DFT results

GeSiCl in P-3m1, No. 164 / r2SCAN+rVV10 shifted to the HSE06 gap / refractive index at long wavelengths: 2.64 / electronic permittivity: 6.98 / refractive index at 589 nm: 2.96 / birefringence at long wavelengths: 0.287 / birefringence at 589 nm: 0.564 / onset of direct absorption at 1 per μm: 2.27 eV
RhTe6I3 in R-3c, No. 167 / r2SCAN+rVV10 shifted to the HSE06 gap / refractive index at long wavelengths: 3.73 / electronic permittivity: 13.9 / refractive index at 589 nm: 4.46 / birefringence at long wavelengths: 0.426 / birefringence at 589 nm: 0.409 / onset of direct absorption at 1 per μm: 1.43 eV
Cs2HfF6 in P-3m1, No. 164 / r2SCAN shifted to the HSE06 gap / refractive index at long wavelengths: 1.51 / electronic permittivity: 2.28 / refractive index at 589 nm: 1.52 / birefringence at long wavelengths: 0.016 / birefringence at 589 nm: 0.017 / Abbe number: 89
TlNbH2Cl8 in P-1, No. 2 / r2SCAN+rVV10 shifted to the HSE06 gap / refractive index at long wavelengths: 2.03 / electronic permittivity: 4.13 / refractive index at 589 nm: 2.16 / birefringence at long wavelengths: 0.113 / birefringence at 589 nm: 0.146 / Abbe number: 9.0
A-type Eu2O3 / r2SCAN shifted to the HSE06 gap / refractive index at long wavelengths: 2.15 / electronic permittivity: 4.64 / refractive index at 589 nm: 2.26 / birefringence at long wavelengths: 0.022 / birefringence at 589 nm: 0.006 / Abbe number: 11 [lab value: Eu2O3 (B-type, C2/m): refractive index = 2.07 (at 589 nm, only one index listed); Eu2O3 (Ia-3): electronic permittivity = 4.4 (from n squared)]
GeSe2 in Ibam, No. 72 / r2SCAN+rVV10 shifted to the HSE06 gap / refractive index at long wavelengths: 2.47 / electronic permittivity: 6.08 / refractive index at 589 nm: 2.66 / birefringence at long wavelengths: 0.334 / birefringence at 589 nm: 0.351 / onset of direct absorption at 1 per μm: 2.65 eV [lab value: GeSe2 (phase not stated): refractive index = 2.83 (at 589 nm, middle principal value)]
Na3Mn2SbS6 in C2/m, No. 12 / r2SCAN shifted to the HSE06 gap / refractive index at long wavelengths: 2.58 / electronic permittivity: 6.68 / refractive index at 589 nm: 1.98 / birefringence at long wavelengths: 0.410 / birefringence at 589 nm: 0.465 / onset of direct absorption at 1 per μm: 1.28 eV
Rb4ScSbCl12 in P4/mmm, No. 123 / r2SCAN+rVV10 shifted to the HSE06 gap / refractive index at long wavelengths: 1.78 / electronic permittivity: 3.18 / refractive index at 589 nm: 1.86 / birefringence at long wavelengths: 0.018 / birefringence at 589 nm: 0.037 / onset of direct absorption at 1 per μm: 2.43 eV
Li6NBr3 in P2_1/c, No. 14 / r2SCAN shifted to the HSE06 gap / refractive index at long wavelengths: 1.84 / electronic permittivity: 3.38 / refractive index at 589 nm: 1.90 / birefringence at long wavelengths: 0.013 / birefringence at 589 nm: 0.016 / Abbe number: 20
Sc(TeO3)F in Pnna / r2SCAN shifted to the HSE06 gap / refractive index at long wavelengths: 1.90 / electronic permittivity: 3.63 / refractive index at 589 nm: 1.95 / birefringence at long wavelengths: 0.080 / birefringence at 589 nm: 0.088 / Abbe number: 30
Ca3La2N4 in C2/m / r2SCAN shifted to the HSE06 gap / refractive index at long wavelengths: 3.00 / electronic permittivity: 8.99 / refractive index at 589 nm: 3.33 / birefringence at long wavelengths: 0.452 / birefringence at 589 nm: 1.866 / onset of direct absorption at 1 per μm: 0.53 eV
SrPtIrO6 in P312 / r2SCAN shifted to the HSE06 gap / refractive index at long wavelengths: 2.70 / electronic permittivity: 7.29 / refractive index at 589 nm: 3.73 / birefringence at long wavelengths: 0.497 / birefringence at 589 nm: 2.181 / onset of direct absorption at 1 per μm: 1.63 eV
Ho2(CO3)(OH)4 in P2_1/c, No. 14 / r2SCAN+rVV10 shifted to the HSE06 gap / refractive index at long wavelengths: 1.69 / electronic permittivity: 2.84 / refractive index at 589 nm: 1.70 / birefringence at long wavelengths: 0.086 / birefringence at 589 nm: 0.089 / Abbe number: 66
Tl3Y2SbSe6 in C2/m, No. 12 / r2SCAN+rVV10 shifted to the HSE06 gap / refractive index at long wavelengths: 3.18 / electronic permittivity: 10.1 / refractive index at 589 nm: 4.06 / birefringence at long wavelengths: 0.067 / birefringence at 589 nm: 0.395 / onset of direct absorption at 1 per μm: 1.77 eV
Er5Mo2O12 in C2, No. 5 / r2SCAN+U shifted to the HSE06 gap / refractive index at long wavelengths: 2.22 / electronic permittivity: 4.92 / refractive index at 589 nm: 2.59 / birefringence at long wavelengths: 0.237 / birefringence at 589 nm: 1.019 / onset of direct absorption at 1 per μm: 1.71 eV
C15H17N3O3S in P-1, No. 2 / r2SCAN+rVV10 shifted to the HSE06 gap / refractive index at long wavelengths: 1.95 / electronic permittivity: 3.79 / refractive index at 589 nm: 2.15 / birefringence at long wavelengths: 0.815 / birefringence at 589 nm: 1.224 / onset of direct absorption at 1 per μm: 2.85 eV